DFT results

At the PET-OMat-S (machine-learned potential) level, La2YFe3Si6 (C2/m) shows a formation energy of -0.62 eV/atom. According to LDA, CaCdAg4S4 (C2/m, #12) has a formation energy of -0.68 eV/atom.